At the r2SCAN+rVV10//rev-vdW-DF2 level, the reaction SiO* → O* + Si* on Ru(0001) (remark: the same calculation in rev-vdW-DF2 missed its lab check) shows a barrier height from the adsorbed reactant to the transition state of 0.72 eV and an E$_a$,app (from the gas-phase reactant) of -2.57 eV.
At the rev-vdW-DF2 level, the reaction Mo(CH2CHCH2)Cp(CO)2* → Mo(CH2CHCH2)Cp(CO)* + CO* on Mo(110) precovered with 4.6 H per nm² (1.75 nm² cell) (remark: this method missed its lab check on clean surfaces' barriers; a bond is so stretched that an adsorbate may be little more than its pieces; an adsorbed state may be short-lived) shows a barrier height from the adsorbed reactant to the transition state of 0.35 eV.